Calculated properties

formula & space group & case & theory & remark & b-axis lattice thermal conductivity at 300 K (machine-learned interatomic potential, phonon BTE) [W/(m·K)] & c-axis phonon thermal conductivity κph at T = 300 K (Boltzmann transport equation, MLFF) [W/(m·K)] \\
\hline
NiMgO2 & R-3m & temperature: 300 & Boltzmann equation in PET-OMat, on a structure that the potential relaxed and DFT didn't & without scattering by spins & 21.20 & 17.40 \\